Simulation summary

We ran r2SCAN on HSE06 geometries on Ba on Hf's site next to interstitial Cu in monoclinic HfO2 (P21/c) (charge +1, spin 1, about C1 symmetry, nucleus: O with 2 Hf at 2.01 to 2.05 Å, 1 O at 2.04 Å and 1 Ba at 2.44 Å, 3.82 Å from the atom with the most spin) and found that its quadrupole coupling eQVzz/h of ¹⁷O is -6.26 MHz and its net spin on the atom (in its Voronoi cell) is 0.430 electrons.

We ran r2SCAN on HSE06 geometries on the N-Zr pair (N_O–Zr_Al) in α-Al2O3 (charge -1, spin 1/2, about C1 symmetry, nucleus: O with 3 Al at 1.80 to 1.95 Å and 1 Zr at 2.09 Å, 2.09 Å from the atom with the most spin) and found that its quadrupole coupling eQVzz/h of ¹⁷O is 2.26 MHz and its net spin on the atom (in its Voronoi cell) is 0.072 electrons.

When Mo on Zr's site in monoclinic ZrO2 (P21/c) (charge 0, spin 1, about C1 symmetry, nucleus: O with 3 Zr at 2.17 to 2.27 Å, 1 Mo at 2.20 Å and 1 O at 2.50 Å, 2.2 Å from the atom with the most spin) is calculated with r2SCAN on HSE06 geometries, the quadrupole coupling eQVzz/h of ¹⁷O is -1.82 MHz and the net spin on the atom (in its Voronoi cell) is 0.022 electrons.

When Ga-site Re in beta-Ga2O3 (C2/m, no. 12) (charge +2, spin 1, on the Ga site with 6 O at a mean 2.00 Å, about C1 symmetry, nucleus: O with 2 Ga at 1.87 to 2.01 Å and 1 Re at 1.98 Å, 1.98 Å from the atom with the most spin) is calculated with r2SCAN on HSE06 geometries, the quadrupole coupling eQVzz/h of ¹⁷O is 4.89 MHz and the net spin on the atom (in its Voronoi cell) is 0.139 electrons.

We ran HSE06 hybrid DFT on the F-W pair (F_O–W_Hf) in HfZrO4 (Pc, no. 7) (polar orthorhombic phase, Hf and Zr in alternate (001) planes, charge -1, spin 1, on the O site with 2 Hf and 1 Zr at a mean 2.11 Å, about C1 symmetry, nucleus: O with 2 Zr at 1.99 to 2.10 Å and 1 W at 2.06 Å, 2.06 Å from the atom with the most spin) (remark: the sign means little, as η is near 1) and found that its quadrupole coupling eQVzz/h of ¹⁷O is -1.78 MHz and its field-gradient asymmetry η is 0.98.

We ran r2SCAN on HSE06 geometries on Hf-site vanadium in HfSiO4 (I41/amd, no. 141) (charge -2, spin 3/2, about C2v symmetry, nucleus: O with 1 Si at 1.60 Å, 1 Hf at 2.16 Å and 1 V at 2.22 Å, 2.22 Å from the atom with the most spin, mean of 2 alike) and found that its quadrupole coupling eQVzz/h of ¹⁷O is -2.62 MHz and its net spin on the atom (in its Voronoi cell) is 0.028 electrons.